YCo3 (space group R-3m) | LDA | net spin moment: 0.50 μB per atom [measured: saturation moment per atom = 0.38 μB (crystalline, average Co moment)]
TaNbCo3Ga (space group P-6m2), uniaxial ε_[0001] = -2.4%, ε⊥ = 0 | r2SCAN | electronic density of states near the Fermi level (within about 0.4 eV): 1.127 states/eV per atom
Mn3Fe3SnGe (space group P-6m2), P = 10 GPa | LDA | net spin moment: 1.20 μB per atom
Li3AgBr4 (space group R-3m) | SevenNet-l3i5+D3(BJ) (machine-learned potential) | bulk modulus B: 34 GPa
Cd4SeTe3 (space group Pmm2), -4.5% biaxial strain in the (100) plane, other dimensions held | r2SCAN | calculated Eg (direct): 1.137 eV
KBaZrNbO6 (space group F-43m), +1.6% equibiaxial strain in (001) | PBEsol | volume: 14.0 Å^3/atom
Mg2ZnCdO4 (space group P-4m2), -2% [110] uniaxial strain | PBE+D3 | conduction-band effective mass: 0.25 m₀
Rb5CuSe3 (space group P-62m) | PBEsol | conduction-band effective mass: 0.22 m₀
PdNi (space group P-3m1) | PET-OMat-S (machine-learned potential) (remark: without LO-TO splitting) | ω_max(Γ): 266 cm-1
LaScP (space group I4/mmm) | PET-OMAD-S (machine-learned potential) | bulk modulus B: 74 GPa
YAlSe3 (space group Imma) | WC (remark: doubtful: it includes the strain energy of another functional's geometry) | formation energy per atom: -1.29 eV per atom
VNb5N6 (space group P-6m2) | PBE | electronic density of states near the Fermi level (within about 0.4 eV): 0.278 states/eV per atom
InGa2P2Sb (space group P3m1) | r2SCAN | formation energy per atom: -0.24 eV per atom
MgCd3Zn2S6 (space group P3m1), +1% equibiaxial strain in (0001) | PBE | volume: 23.9 Å^3/atom
GeSi7 (space group P-43m) | LDA | volume: 20.0 Å^3/atom
Ti2SiGe (space group Pmmm), P = 5 GPa | r2SCAN | calculated electronic band gap: 0.00 eV